Computed values

## Cu2ZnSnS4 (space group I-4), -1.6% biaxial strain in the (001) plane
PBEsol results
strain energy: 2.888 meV atom⁻¹
mean biaxial stress (tension positive): -1.414 GPa

## lead calcium iodide (Pb₂CaI₆) (space group P3m1)
PBE+D3(BJ) results
effective mass of electrons: 0.35 mₑ